Computed values

[HSE06 (relaxed in HSE06) + transition-state theory with r2SCAN prefactors] missing oxygen atom in amorphous Ga-Zn oxide with an Ga-to-Zn atomic ratio of 5:1, S3 (174-atom structural model) (remark: a learned potential made the glass; not checked against measurements; corrected for the glass's own relaxation): log10 of the defect diffusion coefficient in cm²/s at 100 °C, with the Fermi level at the CBM and trapping at charge 0 = -29.5, log10 of the defect diffusion coefficient in cm²/s at 200 °C, with the Fermi level at the CBM and trapping at charge 0 = -23.2, log10 of the defect diffusion coefficient in cm²/s at 300 °C, with the Fermi level at the CBM and trapping at charge 0 = -19.1, log10 of the defect diffusion coefficient in cm²/s at 400 °C, with the Fermi level at the CBM and trapping at charge 0 = -16.2
[HSE06 on r2SCAN+rVV10 geometries] antipolar orthorhombic (Pbca) Hf0.5Zr0.5O2 with Ga on 6.25% of the cation sites and compensating vacancies on 1.56% of the O sites, stress-free, one quasi-random Hf15Zr15Ga2O63 cell (remark: not checked against measurements): theoretical bandgap (counting any defect levels) = 5.3 eV